{"formula": "CdHg2Zn3Te6", "sg": "Cm, No. 8", "xc": "Stillinger-Weber (force field)", "arithmetic mean of the Voigt and Reuss shear moduli [GPa]": 18.69, "Hill-averaged Young's modulus [GPa]": 49.70, "Hill-averaged Poisson ratio": 0.330, "polycrystalline longitudinal elastic wave velocity v_l [km/s]": 3.341, "polycrystalline shear wave velocity [km/s]": 1.683, "Debye temperature Θ_D from the average sound velocity [K]": 179.0}
{"formula": "HfGeSi4N8", "sg": "R3m, No. 160", "case": "-1% biaxial strain in the (10-10) plane", "xc": "PBE0@PBE", "theoretical direct band gap [eV]": 3.558}